Simulation summary

We ran hybrid DFT (HSE06) on Cs at the Ba position (Cs_Ba) (7-fold site) in orthorhombic barium vanadium oxide Ba3VO6 (space group Cmc2_1) (8.33% Cs doping) (remark: doubtful: the cells may differ in a second way, such as a distortion that only some of them made, so their differences needn't come from the stated change) and found that its net spin magnetic moment per cell is 1 Bohr magnetons.
When Mo at the Ta position (MoTa) in cubic tantalum cobalt silicide TaCoSi (space group F-43m) (on 1 of 8 sublattice sites) is calculated with DFT (LDA) (remark: doubtful), the net spin magnetic moment per cell is 0.000 Bohr magnetons and the largest on-site spin moment is 0.000 Bohr magnetons.
We ran HLE17 on a neutral Al-on-Si antisite in Mg3Al2Si3O12 (space group Ia-3d) (80-atom cell) and found that its net spin magnetic moment per cell is 0.999 Bohr magnetons and its largest on-site spin moment is 0.113 Bohr magnetons.
When Mn at the Ni position (MnNi) in rhombohedral intermetallic CoNi2Sn4 (space group R-3m) (on 1 of 8 sublattice sites) is calculated with HSE12s (remark: doubtful), the net spin magnetic moment per cell is 13.67 Bohr magnetons.